W on Mo's site next to a vacancy of Mo in Mo in Im-3m (in the lowest form on its migration path) was studied in r2SCAN meta-GGA (remark: a rival form or path lies close; the same calculation in PBEsol missed its lab check), where its relaxation volume equals -5.3 Å³.

Within r2SCAN meta-GGA, a Clᵢ center in Ta₂N in P3̄1m, no. 162 (most stable site, Cl takes a site of N and pushes that atom out, Cl next to 6 Ta and 1 N, host N displaced off the lattice sites) (remark: rough, from a coarse k-mesh) is found to have a relaxation volume of 14.7 Å³.

A Ni(Nb) center in NbSi₂ in P6₂22, no. 180 was studied in r2SCAN meta-GGA, where its relaxation volume (243-site supercell) equals -5.9 Å³, its distance from the defect atom to the nearest Si atom equals 2.56 Å and its Bader charge of the Ni defect atom equals -0.06 e.

Within r2SCAN meta-GGA, a N(Al) center in wurtzite AlN (in its lowest form at each charge) (remark: not checked against measurements) is found to have a relaxation volume (charge 0) of -5.3 Å³, a slope of the formation energy with tensile biaxial strain in the (001) plane (charge 0) of 51 meV/%, a slope of the formation energy with tensile strain under uniaxial stress along [100] (charge 0, minimum over orientations) of -28 meV/% and a slope of the formation energy with tensile strain under uniaxial stress along [100] (charge 0, maximum over orientations) of 110 meV/%.